Q: What does MACE-MPA-0 (machine-learned potential) give for HfZrSi4C6 in Cm?
A: The E_f is -0.04 eV atom⁻¹.

Task: estimate the PET-OMat-S (machine-learned potential) result for the Zr-Ru-Al compound ZrRuAl in P-62m.
Answer: E_f -0.62 eV atom⁻¹

Q: What does r2SCAN+SOC give for the Hf-Zn-In compound Hf4Zn2In5 in P2/m?
A: The E_f is -0.26 eV atom⁻¹.

Task: estimate the MACE-MPA-0 (machine-learned potential) result for the Hf-Au-In compound HfAuIn in P-6m2.
Answer: E_f -0.28 eV atom⁻¹

Q: What does optPBE-vdW give for SnGe2Si3C2 in Pm (remark: doubtful: it includes the strain energy of another functional's geometry)?
A: The E_f is 0.63 eV atom⁻¹.

Task: estimate the PET-OMAD-S (machine-learned potential) result for Mg3Zr4 in P63/m.
Answer: E_f 0.02 eV atom⁻¹

Q: What does optB88-vdW give for the Ba-Sr-Ir compound BaSrIr2 in Pmc2_1 (remark: doubtful: it includes the strain energy of another functional's geometry)?
A: The E_f is -0.28 eV atom⁻¹.

Q: What does LDA give for a 2D sheet of CoAsO4 in C2/m (1 layer thick) (remark: doubtful: it includes the strain energy of another functional's geometry)?
A: The E_f is -1.29 eV atom⁻¹.